First-principles data

rev-vdW-DF2//r²SCAN+rVV10 run on clean TiN(100), MoO2Cl2 adsorbed on a full inhibitor layer of p-toluidine (bound by toluidine → C7H8N* + ½ H2; 5.6 per nm²), 1.78 nm² cell (remark: not checked against measurements) finished: adsorption energy for molecular (undissociated) adsorption, negative if favourable = -0.43 eV
rev-vdW-DF2//r²SCAN+rVV10 run on amorphous HfO2 with 6.7 OH per 100 Å² of surface, tetrakis(dimethylamido)hafnium adsorbed on a full inhibitor layer of phenylphosphonic acid (bound by PhPO3H2 + OH* → PC6H5O3* + H* + H2O; 3.3 per nm²), less one molecule per cell,, 1.19 nm² cell (remark: not checked against measurements; one patch of a glass that a learned potential made) finished: adsorption energy for molecular (undissociated) adsorption, negative if favourable = -0.85 eV